Crystal & System & Theory & Remark & Transition-state level on the energy profile, with the gas-phase reactant as zero [eV] \\
\hline
the reaction CH3CH2OH* → CH2CH2OH* + H* on Mo(110) precovered with 5.3 Br per nm² & 1.12 nm² cell & r²SCAN+rVV10//rev-vdW-DF2 & the same calculation in rev-vdW-DF2 missed its lab check on clean surfaces' barriers; any barrier to entering the layer is left out & 0.12 \\